First-principles data

| formula | case | theory | remark | segregation energy at the most stable site, relative to the most stable site in bulk Ru (negative = bound) [eV] |
|---|---|---|---|---|
| Mn at the (11-23)[1-100] symmetric tilt grain boundary in hcp Ru | 1.21 solute atoms per nm² | DFT (r2SCAN) | this method missed its lab check | -0.63 |